Computed values

Se-doped SiGe (F-43m, 3.7×10²⁰ cm⁻³, 1.56% of Ge sites substituted), ordered alloy, periodic dopants in charge state q = 0, undoped lattice parameters from r2SCAN, w/o SOC by TASK on r2SCAN geometries (remark: not checked against measurements; its carriers are neither clearly free nor bound; the conduction band edge is ill-defined) → doping-induced shift of the lowest level of the split conduction band edge -0.263 eV, fraction of conduction-band-edge spectral weight in the lowest of the split levels 39 %, ΔE of the second-lowest split CBM level (doped minus undoped) 0.022 eV, spectral weight carried by the second-lowest level arising from the conduction-band-edge splitting 28 %, energy shift upon doping of the third-lowest level of the split conduction band minimum 0.183 eV, spectral weight of the third-lowest split conduction-band-edge level 31 %
Li solute atom at the Σ9 (114) symmetric tilt grain boundary about the [1-10] axis in body-centred cubic Mo, Mo substitutional site, 1.9 Å off the boundary plane, 1 solute/0.84 nm² by r2SCAN meta-GGA (remark: this method missed its lab check) → E_seg relative to a substitutional site in bulk Mo (negative if bound) -0.22 eV
Si₀.₅Ge₀.₅(100) with OH on the Si atom and H on the Ge atom of every dimer, alternating sides along the row, band of the bend of OH bonded to Si (mixed with the Si-O stretch of OH bonded to Si; 2 modes per cell) at the reacting site after the step O-H* + HfCl4 → O-HfCl3* + HCl, A_cell = 1.2 nm² by r2SCAN+rVV10 (remark: one random arrangement of the alloy; the product may have lower forms) → contribution of the assigned motion to the band 44 %
amorphous Ga-Zn oxide (Ga:Zn = 1:2), O atom (bonded to 1 Ga and 3 Zn; 3.37 Å from the defect) at an O vacancy holding two H (charge +2; as one H on metal and a hydroxyl; the missing O was bonded to 2 Ga and 1 Zn; nearest metals Ga at 1.9 Å, Ga at 1.9 Å, Ga at 2.9 Å, Zn at 3.0 Å and Zn at 3.3 Å) by LAK on r2SCAN geometries (remark: such values missed their lab check; a learned potential made the glass) → nuclear quadrupole coupling constant C_Q of ¹⁷O -2.13 MHz
wurtzite GaN, nitrogen vacancy next to cadmium on the gallium site, charge 0, atom: Cd with 3 N at 2.24 Å and 3 Ga at 2.84 to 2.87 Å, part of the defect by PBEsol ΔSCF on r2SCAN geometries (remark: such values missed their lab check, which had only other elements) → Cd 3d core-level binding energy shift relative to substitutional Cd on the Ga site in charge state -1 1.03 eV
polar orthorhombic (Pca21) Hf0.5Zr0.5O2 with Al on 6.25% of the cation sites and Ta on 6.25% of the cation sites, (001) film at 0% biaxial strain, one quasi-random Hf14Zr14Al2Ta2O64 cell, uniform polarization reversal through the tetragonal structure by r2SCAN+rVV10 (remark: this method missed its lab check; the tetragonal structure is distorted; real films switch at far lower fields) → ideal coercive field from the steepest point of the switching energy profile, forward 10.4 MV/cm, Ec,int from the path's maximum slope, backward direction 11.8 MV/cm
HBr on α-cristobalite SiO₂ (101) with 4.9 Cl per square nanometre, molecularly adsorbed at 0.61 per nm² by r2SCAN+rVV10 (remark: not checked against measurements) → adsorption energy, negative when adsorption is favourable -0.18 eV
surface reaction Zn(C₂H₅)(ads) + WOF₄(ads) → Zn(C₂H₅)F(ads) + WOF₃(ads) on W(110) by harmonic transition-state theory on RPBE//rev-vdW-DF2 (remark: an adsorbate has partly split; a lower path, on which other bonds change too, may exist; only an estimate, as no saddle converged) → log10(k_rev/s⁻¹) at 300 °C, per site at unit coverages -3.7
gas-phase oxidative addition Ir(hfac)(CO)₂ + H₂O → IrH(hfac)(OH)(CO)₂, hfac: hexafluoroacetylacetonate by ωB97X-D3(BJ) → molar reaction entropy ΔrS at T = 298 K and p = 1 bar -147.0 J/(mol K), zero-point vibrational energy contribution to the heat of reaction 4.7 kJ mol⁻¹
Ge-I, substitutional molybdenum dopant, at the measured lattice, charge 0, spin 1, about Td symmetry, nucleus: Ge with 4 Ge at 2.45 Å, 4.03 Å from the atom with the most spin, mean of 12 alike by DD-PBE0 on HSE06 geometries (remark: the isotropic part lacks core polarization) → isotropic ⁷³Ge hyperfine constant -6.40 MHz, ⁷³Ge axial hyperfine parameter b (defined by A∥ = a + 2b) -0.35 MHz
baddeleyite-type HfO₂, sulfur on the oxygen site next to nitrogen on the oxygen site, global-minimum configuration found for each charge state by r2SCAN meta-GGA (remark: not checked against measurements) → relaxation volume ΔV_rel of the +1 charge state, Fermi energy at the valence band edge 6.8 Å^3, charge-state +1 relaxation volume, Fermi level pinned to the conduction band edge 7.6 Å^3, dΔE_f/dε for (001) in-plane biaxial strain (positive in tension), q = +1, εF = 0 at the VBM -243 meV/%, strain sensitivity of the charged-state formation energy at the VBM, q = +1, uniaxial tensile stress along [100], signed per unit tensile strain -34 meV/%
zinc blende ZnS (space group F-43m, no. 216), germanium on the zinc site, in the q = 0 charge state by r2SCAN meta-GGA (remark: such values missed their lab check, which had only other elements) → initial-state ΔEB(S 2p) w.r.t. perfect crystal (avg. of 3 atoms at r = 2.6 Å from defect center, lower-valued of 2 site types at this r) -0.14 eV, S 2p BE(defective) − BE(pristine), initial state only, single atom, higher-valued of 2 kinds of site at 2.6 Å from the defect centre -0.09 eV, initial-state contribution to the Zn 2p XPS binding-energy shift from the pristine crystal, averaged over 11 atoms 3.9 Å from the defect centre 0.01 eV, initial-state contribution to the S 2p XPS binding-energy shift from the pristine crystal, averaged over 4 atoms 4.5 Å from the defect centre 0.03 eV
NbC (space group Fm-3m, no. 225), Clᵢ migration, Cl_C at rest (C ejected), p(HCl) = p(H₂) = 1 bar, infinite dilution, compound formation suppressed by r2SCAN + harmonic transition-state theory (remark: not checked against measurements; the defect's cell may have distorted, which slightly raises its energy; the small cell strains the interstitial, raising its energy; the small cell strains the saddle, raising its energy; a lower path may have been missed; reaching this path from the most stable site may cost more) → base-10 logarithm of the permeability in atoms per meter per second at 100 °C -142.4, base-10 logarithm of the permeability in atoms per meter per second at 400 °C -71.3, base-10 logarithm of the permeability in atoms per meter per second at 800 °C -38.3
MgZnO2 (space group Pmc21), Re on Mg's site, an ordered alloy by HSE06 hybrid DFT → full width at half maximum of the emission band at room temperature for hole capture at charge +2 0.67 eV
4H-SiC(0001) with each top Si singly capped by H, 6.1 H per nm² of which are replaced by Cl, removal of one surface atom as CCl4(g), A = 0.98 nm² per surface cell by rev-vdW-DF2//r2SCAN+rVV10 (remark: not checked against measurements; an upper bound; on the hexagonally stacked one of this polytype's two terraces) → E_rem, lowest value among the sites found, any ligands sourced from the surface 14.46 eV
second transition state in the aqueous cleavage of the Si-Si bond of Si(OH)2-Si on an edge of a ten-atom cage cut from silicon and capped with H, as on a (100) face (a cluster model of silicon) by NH2O⁻, 3 further explicit waters, etchant at 1 mol/L, associative path; at this point: Si-Si breaks by ωB97M-V/SMD//B3LYP-D4 → bond order (Wiberg) of the Si–Si linkage to the departing fragment 0.29, IAO charge on the central Si atom 1.41 e, q_IAO(leaving Si) -0.39 e
non-crystalline In–Ga–Zn oxide with [In]:[Ga]:[Zn] = 3:2:1, O atom (bonded to 3 In and 1 Zn; 3.76 Å from the defect) at interstitial H (charge -1; as a hydroxyl; nearest metals In at 2.4 Å, Zn at 2.4 Å, In at 2.5 Å, Ga at 2.6 Å and In at 3.1 Å) by LAK on r2SCAN geometries (remark: such values missed their lab check; a learned potential made the glass; metals trap two of the electrons, and in HSE06 such forms are almost never as stable as charge +1) → nuclear quadrupole coupling constant C_Q of ¹⁷O -3.31 MHz
first transition state in the aqueous cleavage of the Sc-O bond of Sc(OH)2(H2O)-OSi(OH)3 (a cluster model of a silicate of Sc) by F⁻, 3 further explicit waters, etchant at 1 mol/L, a path on which the metal first binds the new group; at this point: Sc-F forms by ωB97M-V/SMD//B3LYP-D4 → Wiberg bond index of the Sc–O bond to the leaving group 0.55, IAO charge on the central Sc atom 1.36 e, q_IAO(leaving O) -1.01 e, Wiberg index of the developing Sc···F bond 0.08
alpha-Al₂O₃ (space group R-3c, no. 167), lithium on the aluminum site, overall spin moment 0 μB when the defect charge is 0, 1 μB when it is -1 by HISS (remark: one vibration describes it poorly; from an extrapolated curve; such barriers missed their lab check, and real ones can be far lower) → Marcus electron-capture barrier, q = 0 0.57 eV, Marcus-theory energy barrier to hole capture, initial charge -1 0.43 eV
GaF₃(01-12) + 1 GaF₃ unit, reaction Ga* + 3 F* + C2H6(g) → GaF2(C2H5)(g) + HF(g) at the added Ga atom (originally bonded to 6 F), A = 2.01 nm² per surface cell by RPBE//r2SCAN+rVV10 (remark: r2SCAN+rVV10 missed its lab check on which materials etch) → overall reaction energy per atom removed 1.50 eV
ordered Ga₀.₂₅Al₀.₇₅P (space group P-43m, no. 215), zinc interstitial, alloy with ordered site occupancies by HSE06 hybrid DFT (remark: the guest may have taken a host atom's site) → closest zinc–phosphorus distance, charge state 0 2.25 Å
β-Si3N4(0001) with 6.0 NH2 and 6.0 NH per nm², band of the rock of NH2 bonded to Si (mixed with the Si-N stretch of NH2 bonded to Si; motion of the slab's own bonds; the lower in wavenumber of 2 such; one mode per cell) at the reacting site after the step N-H* + HfBr4 → N-HfBr3* + HBr, 1.5 nm² cell by DFT (PBEsol) (remark: not checked against measurements; the product may have lower forms; less sure, as it couples to atoms that were held; rough, from few k-points) → infrared intensity per cell, sum of the two in-plane polarizations 44 km/mol
amorphous In-Ga-Zn oxide (In:Ga:Zn = 1:4:1), O atom (bonded to 3 Ga; 2.52 Å from the defect) at an O vacancy holding one H (charge -1; as H on metal; the missing O was bonded to 1 In, 1 Ga and 1 Zn; nearest metals Zn at 2.2 Å, Ga at 2.2 Å, In at 2.5 Å, Ga at 2.8 Å and Zn at 3.1 Å) by LAK on r2SCAN geometries (remark: such values missed their lab check; a learned potential made the glass; it may ionize in a larger cell; metals trap two of the electrons, and in HSE06 such forms are almost never as stable as charge +1) → nuclear quadrupole coupling constant C_Q of ¹⁷O 4.46 MHz
combined HF and H₃O⁺ cleavage of the Si-O bond of SiH(CH₃)₂-OSiH₃, a cluster model of a silylated oxide or low-k film, in water, 3 additional explicit water molecules, 1 M preassociated etchant, direct pathway without adduct formation by B3LYP-D4/C-PCM (remark: this method missed its lab check) → free energy rise between the two structures that determine the ωB97M-V barrier (25 °C) 86.3 kJ mol⁻¹